Computed values

Crystal & Symmetry & Case & Method & Result \\
\hline
Mn2AgAl & P4/mmm & spins alternating (110) planes & r²SCAN & density of states within about 0.4 eV of the Fermi energy 0.760 states/eV per atom; largest local spin magnetic moment μ_spin 3.474 Bohr magnetons \\
ZrNbSi2 & Pmmm & - & revPBE & density of states within about 0.2 eV of the Fermi energy 0.567 states/eV per atom; ⟨vF⟩ 5.180 10⁵ m/s \\
InAl3N4 & P3m1 & at 4 GPa & PBE+D4 & electron effective mass 0.28 m₀ \\
PtNi & P4/nmm & - & GGA-PBE & theoretical density 15.75 g/cm^3; mean nearest-neighbor separation 2.544 Å; a 2.726 Å; c-axis length 7.200 Å; mean Pt-site bond distance (CN = 12) 2.735 Å \\